Calculated properties

α-cristobalite SiO₂(101) with a single-silanol density of 4.9 nm⁻², band of the Hf-O stretch of O bonded to Ge and Hf (mixed with the skeletal bend at Ge bonded to four O; one mode per cell) at the reacting site after the step Ge-O-H* + Hf(NMe2)4 → Ge-O-Hf(NMe2)3* + HNMe2 (earlier: GeCl4 binds at O-H and loses Cl as HCl, then H2O replaces the grafted group's Cl with OH, releasing HCl (three times)), supercell cross-section 1.6 nm² / r2SCAN+rVV10 (remark: the product may have lower forms) / mean bond length ⟨r⟩ of the stretching bonds: 2.036 angstrom / longitudinal Cartesian force constant between the bonded atoms: 12.5 eV/Å²
Si(100)-(2×1), with one H on each dimer atom, band of the N-C stretch of CH2 bonded to C and N (mixed with the C-C stretch of CH3 bonded to C; the lower in wavenumber of 2 such; one mode per cell) at the reacting site after the step Si-H* + Hf(NEt2)4 → Si-Hf(NEt2)3* + HNEt2, 1.2 nm² cell / rev-vdW-DF2 (remark: the product may have lower forms) / mean bond length ⟨r⟩ of the stretching bonds: 1.466 angstrom